Simulation summary

| formula | symmetry | case | theory | result |
|---|---|---|---|---|
| Ag$_{2}$PdCr | P4/mmm | - | LDA (VWN) | DOS within ~0.4 eV of E$_{F}$ 0.702 states/eV per atom; spin polarization near the Fermi level 75.66 %; largest single-site spin moment (m$_{max}$) 3.595 Bohr magnetons |
| Rh2Pt | P-3m1 | neutral Pt-on-Rh antisite, 27-atom cell | HISS | DOS within ~0.4 eV of E$_{F}$ 0.968 states/eV per atom |
| Ni$_{4}$Pt$_{3}$PdCo | Fmm2 | - | HSE06 | DOS within ~0.4 eV of E$_{F}$ 0.384 states/eV per atom; spin polarization near the Fermi level -28.93 %; largest single-site spin moment (m$_{max}$) 2.372 Bohr magnetons |
| Ga$_{5}$Zn$_{2}$Ag$_{4}$ | C2/m | - | MS-PBEl | DOS within ~0.4 eV of E$_{F}$ 0.303 states/eV per atom |